Calculated properties

clean Ta(110), surface Ta atom (bonded to 10 Ta, and to C of the adsorbate; 0.1 Å above the adsorbate-free surface's top heavy atom; one of 3 alike) beside reacted InMe3 (split into CH3In (on Ta) and 2 × CH3 (on Ta)), adsorption density 0.81 nm⁻² by RPBE ΔSCF on r²SCAN+rVV10 geometries (remark: its lab check passed, but had no case like this; other products may be lower) -> Ta 4f7/2 binding energy (referenced to the Fermi level, calibrated to one measured line) 21.98 eV, Ta 4f7/2 CLS relative to the substrate component 0.41 eV